DFT results

Compound, Symmetry, Functional, Mixing energy relative to HfZr2Se3Te3 and HfZr2Se3S3 in the Cm structure [meV per atom]
monoclinic HfZr2Se3Te2S, "Cm, no. 8", r2SCAN+D3(BJ), 9.183